Calculated properties

compound, space group, functional, result
YNiP, P63/mmc, r2SCAN, elastic constant (C11) 251 GPa; elastic constant (C12) 104 GPa; elastic constant (C13) 89.2 GPa; elastic constant (C33) 159 GPa; elastic constant (C44) 71.0 GPa
Cr3GaC, Pm-3m, r2SCAN, absorption of a small sphere in water (400 to 700 nm) 11 μm²/μm³; absorption of a small sphere in water (700 to 1350 nm) 3.1 μm²/μm³